DFT results

Q: What does r²SCAN give for the (010) facet of Ca₂PN₃ in Cmce (Ca termination above N)?
A: The occupied surface-state energy relative to the VBM is 0.10 eV and the mean of the two principal surface stresses (tension positive) is 1.7 N/m.

Task: estimate the r²SCAN result for the (010) facet of MgS₂O₇ in P1̄ (half a layer of Mg termination above O).
Answer: occupied surface-state energy relative to the VBM 0.68 eV, surface LUMO depth below the bulk conduction band minimum 0.19 eV and mean of the two principal surface stresses (tension positive) -0.1 N/m

Q: What does r²SCAN give for the (101̄4) facet of SrTi(BO₃)₂ in R3̄ (O termination above O and B)?
A: The occupied surface-state energy relative to the VBM is 0.58 eV and the mean of the two principal surface stresses (tension positive) is 1.4 N/m.

Q: What does r²SCAN give for the (100) facet of MgO₂ in Pa3̄ (O termination above Mg)?
A: The occupied surface-state energy relative to the VBM is 0.24 eV and the mean of the two principal surface stresses (tension positive) is 1.6 N/m.